Q: What does DFT-PBEsol give for La3MgBi5 in P63/mcm?
A: The mean linear thermal expansion at 300 K in the full quasi-harmonic approximation by PBEsol is 20.5 10⁻⁶/K, the share of the other modes' expansion at 300 K that stiffening modes cancel, by PBEsol is 0.0 % and the adiabatic warming under pressure at 300 K by PBEsol is 11.5 K/GPa.

Task: estimate the DFT-PBEsol result for PrPd2Hg4Tl3 in Amm2, orthorhombic.
Answer: mean linear thermal expansion at 300 K in the full quasi-harmonic approximation by PBEsol 29.1 10⁻⁶/K and share of the positive part of the expansion at 300 K that modes with a negative Grüneisen parameter cancel, by PBEsol 0.0 %

Task: estimate the DFT-PBEsol result for Pr3Ta2N6 in I4/mmm, tetragonal.
Answer: mean linear thermal expansion at 300 K in the full quasi-harmonic approximation by PBEsol 9.0 10⁻⁶/K and share of the other modes' expansion at 300 K that stiffening modes cancel, by PBEsol 0.0 %

Q: What does PBEsol, fully quasi-harmonic give for Li4Ni3Zn3 in R3m, rhombohedral?
A: The mean linear thermal expansion at 300 K in the full quasi-harmonic approximation by PBEsol is 22.3 10⁻⁶/K.

Q: What does PBEsol, fully quasi-harmonic give for ScZr in Pmmn?
A: The mean linear thermal expansion at 300 K in the full quasi-harmonic approximation by PBEsol is 6.9 10⁻⁶/K.

Task: estimate the PBEsol, fully quasi-harmonic result for Zr3O in P6322, hexagonal.
Answer: mean linear thermal expansion at 300 K in the full quasi-harmonic approximation by PBEsol 7.4 10⁻⁶/K

Task: estimate the PBEsol, fully quasi-harmonic result for SmB2C2 in P4/mbm, tetragonal.
Answer: mean linear thermal expansion at 300 K in the full quasi-harmonic approximation by PBEsol 6.0 10⁻⁶/K

Task: estimate the PBEsol, fully quasi-harmonic result for ScNi4H4 in I4/m.
Answer: mean linear thermal expansion at 300 K in the full quasi-harmonic approximation by PBEsol 16.2 10⁻⁶/K

Task: estimate the DFT-PBEsol result for TbNi2In in Fm-3m, cubic.
Answer: mean linear thermal expansion at 300 K in the full quasi-harmonic approximation by PBEsol 17.3 10⁻⁶/K and share of the positive part of the expansion at 300 K that modes with a negative Grüneisen parameter cancel, by PBEsol 0.0 %

Q: What does DFT-PBEsol give for LiW2O6 in Immm, orthorhombic?
A: The mean linear thermal expansion at 300 K in the full quasi-harmonic approximation by PBEsol is 14.6 10⁻⁶/K, the share of the other modes' expansion at 300 K that stiffening modes cancel, by PBEsol is 0.0 % and the thermal pressure coefficient from 300 to 1000 K by PBEsol is 4.93 MPa/K.

Task: estimate the DFT-PBEsol result for Ni3InAs in Pbcm.
Answer: mean linear thermal expansion at 300 K in the full quasi-harmonic approximation by PBEsol 15.7 10⁻⁶/K and share of the other modes' expansion at 300 K that stiffening modes cancel, by PBEsol 0.0 %

Task: estimate the DFT-PBEsol result for Nd3B2N4 in Immm, orthorhombic.
Answer: mean linear thermal expansion at 300 K in the full quasi-harmonic approximation by PBEsol 8.1 10⁻⁶/K and absolute value of the mean linear thermal expansion at 300 K by PBEsol 7.8 10⁻⁶/K